Computed values

HfTiSi2 [P21/m] (+3.38% shear strain between [010] and [100]) was studied in GGA-PBE, where its D(E) averaged from about 0.2 eV below to about 0.2 eV above E_F equals 0.286 states/eV per atom, its elastic strain energy equals 4.830 meV/atom and its tangential stress equals 2.801 GPa.
Hf₂ZrS₆ [P3̄m1] (+1.5% [112̄0]/[11̄00] shear strain) was studied in DFT-LDA, where its theoretical lowest direct bandgap equals 1.268 eV.
Within GGA-PBE, ramsdellite TiO₂ [Pnma] is found to have a direction-averaged hole mass m_h (harmonic mean) of 1.979 mₑ. Measurements on TiO2 (anatase, I41/amd) find a hole mass of 0.8 m_e.
MoWO6 [P4mm] (-1.6% biaxial strain in the (001) plane) was studied in SevenNet-0 (machine-learned potential), where its lowest Γ-point phonon frequency excluding acoustic modes (imaginary reported as negative) equals -110.6 cm-1.